Ag2Al2SeS3 (space group C2) by r²SCAN+rVV10 -> formation energy from the elements -0.85 eV per atom
tetragonal TiTa$_2$C$_3$ (space group I4/mmm) by r2SCAN -> formation energy from the elements -0.84 eV per atom